{"formula": "monoclinic InTl3Ba4P4", "sg": "Cm", "xc": "DFT-PBEsol", "remark": "doubtful", "static dielectric constant ε0": 18}
{"formula": "alpha-CdSO4", "sg": "Pmn21", "case": "under 4 GPa", "xc": "HSE06+BSE", "refractive index n at 589 nm with electron-hole interaction": 1.818}
{"formula": "tetragonal Mg4Ca2Eu5Ba", "sg": "I4/mmm", "xc": "DFT-PBEsol", "remark": "doubtful: the cell and its end members may not have kept one structure", "formation energy referenced to the P4/mmm phases of Ba3CaMg2 and Eu3CaMg2 [meV/atom]": 14.74}
{"formula": "rhombohedral SnAl2MgO6", "sg": "R3", "xc": "DFT (r2SCAN)", "harmonic mean of the directional hole effective masses [m_e]": 1.808}
{"formula": "trigonal LaCaNaBr6", "sg": "P3", "xc": "WC", "V/N [Å^3/atom]": 27}
{"formula": "hexagonal MoP", "case": "strained +4.5% in shear between [0001] and [11-20]", "xc": "hybrid DFT (HSE06)", "min. optical phonon freq. at Γ (imag. as negative) [cm-1]": 378.7}
{"formula": "Ti8Fe3Ni", "sg": "P422", "xc": "PET-OMat-S (machine-learned potential)", "G_VRH [GPa]": 12.92, "Young's modulus E in the Hill approximation [GPa]": 37.54, "elastic tensor component C11 [GPa]": 160.4, "elastic tensor component C12 [GPa]": 157.3, "elastic tensor component C13 [GPa]": 87.05, "elastic tensor component C33 [GPa]": 206.5}
{"formula": "ScNb2Mn3", "sg": "P4/mmm", "xc": "HSE12s", "remark": "doubtful: the run may have ended in a false, metastable or unconverged electronic or spin state", "V/N [Å^3/atom]": 16}
{"formula": "orthorhombic Ta4Zr4SiGe3", "sg": "Amm2", "xc": "hybrid DFT (HSE06)", "ΔHf [eV/atom]": -0.8}
{"formula": "tetragonal PtVTi2", "sg": "P4/mmm", "xc": "r²SCAN+SOC", "ΔHf [eV/atom]": -0.6}
{"formula": "tetragonal AlCu2Mo", "sg": "P4/mmm", "xc": "hybrid DFT (HSE06)", "calculated band gap [eV]": 0.0}
{"formula": "monoclinic Ba6S5Te", "sg": "C2/m", "case": "strained +2.25% in shear between [001] and [010]", "xc": "DFT-PBEsol", "calculated band gap [eV]": 1.8}
{"formula": "orthorhombic TlMoHf2", "sg": "Cmmm", "xc": "hybrid DFT (HSE06)", "V/N [Å^3/atom]": 20}
{"formula": "tetragonal Ga2ScMg", "sg": "P4/mmm", "xc": "AM05", "remark": "without LO-TO splitting", "highest optical phonon frequency at Γ [cm-1]": 304}
{"formula": "La2Ni", "sg": "I4/mcm", "xc": "DFT (r2SCAN)", "ρλ product along [001] [10⁻¹⁶ Ω m²]": 13.27}
{"formula": "trigonal MgSnTe2", "sg": "P3m1", "xc": "r²SCAN+rVV10", "V/N [Å^3/atom]": 34}